First-principles data

* BeTe (beryllium telluride) (F4̄3m), (110)-oriented surface, 17.8 Å thick: revPBE computed energy band gap 1.68 eV [expt.: bulk BeTe (F-43m): band gap 2.8 eV (indirect)]